wurtzite AlN (space group P63mc), B on Al's site next to Hf on Al's site, charge 0, spin 1/2, about C1 symmetry, nucleus: Al with 4 N at 1.87 to 1.89 Å, 3.06 Å from the atom with the most spin
functional: r2SCAN on HSE06 geometries
²⁷Al quadrupolar coupling constant: 3.63 MHz
Voronoi atomic spin population ρ: 0.013 electrons

alpha-Al2O3, point defect Au_Al, charge 0, spin 1, about C3 symmetry, nucleus: Al with 6 O at 1.86 to 2.00 Å, 2.74 Å from the atom with the most spin
functional: DFT-HSE06
²⁷Al quadrupolar coupling constant: 3.62 MHz
EFG asymmetry parameter η: 0.00
Voronoi atomic spin population ρ: -0.004 electrons
PAW-sphere s spin population of the atom: -0.001 electrons
p contribution to the site's PAW-sphere spin magnetisation: -0.002 electrons
d-orbital spin population in the atom's PAW sphere: -0.001 electrons